Computed values

| formula | space group | functional | calculated bandgap [eV] |
|---|---|---|---|
| chalcopyrite NaPN2 | #122 | r2SCANh | 6.10 |
| Bi2LiNaO6 | #146 | r²SCAN | 0.95 |